Task: estimate the r²SCAN+rVV10 result for C [P6<sub>3</sub>/mmc] (graphite-type, tensile axis ∥ [10-10], all other σ<sub>ij</sub> = 0).
Answer: spacing of the C-C neighbours stretched most by the load at 12.5% strain in tension 1.610 angstrom, spacing of the C-C neighbours stretched most by the load at 15% strain in tension 1.658 angstrom, spacing of the C-C neighbours stretched most by the load at 17.5% strain in tension 1.721 angstrom, spacing of the C-C neighbours stretched most by the load at 20% strain in tension 1.783 angstrom, spacing of the C-C neighbours stretched most by the load at 22.5% strain in tension 1.847 angstrom and spacing of the C-C neighbours stretched most by the load at 25% strain in tension 1.927 angstrom